the gas-phase reaction Nb(NtBu)F3 → Nb(NtBu)F2 + F by PBE0-D3(BJ) (remark: not checked against measurements) -> BDE at 298 K 589.1 kJ mol⁻¹, ΔS of reaction at T = 298 K and p = 1 bar 156 J/(mol K)
gas-phase reaction PtF6 → PtF5 + F by PBE0-D3(BJ) (remark: not checked against measurements; the functionals disagree widely; spin-orbit coupling is treated only roughly) -> BDE at 298 K 210.2 kJ mol⁻¹, ΔS of reaction at T = 298 K and p = 1 bar 170 J/(mol K)
gas-phase reaction ZnMe(NMe2) → Zn(NMe2) + Me by PBE0-D3(BJ) (remark: the same calculation in ωB97M-V missed its lab check) -> BDE at 298 K 305.3 kJ mol⁻¹, ΔS of reaction at T = 298 K and p = 1 bar 150 J/(mol K)
the gas-phase reaction CoEt(CO)4 → Co(CO)4 + Et by CCSD(T)//PBE0-D3(BJ) (remark: a large T1 diagnostic) -> BDE at 298 K 180.7 kJ mol⁻¹
gas-phase reaction Ag(OtBu) → Ag + OtBu by ωB97M(2)//PBE0-D3(BJ) (remark: not checked against measurements) -> BDE at 298 K 195.2 kJ mol⁻¹
gas-phase reaction AlF3(CO) → AlF3 + CO by r2SCAN-D4//PBE0-D3(BJ) (remark: this method missed its lab check) -> BDE at 298 K 65.9 kJ mol⁻¹
gas-phase reaction TiCl(OH)3 → Ti(OH)3 + Cl by r2SCAN-D4//PBE0-D3(BJ) -> BDE at 298 K 437.1 kJ mol⁻¹
gas-phase reaction SeCl(NCO) → SeCl + NCO by CCSD(T)//PBE0-D3(BJ) (remark: not checked against measurements) -> BDE at 298 K 238.1 kJ mol⁻¹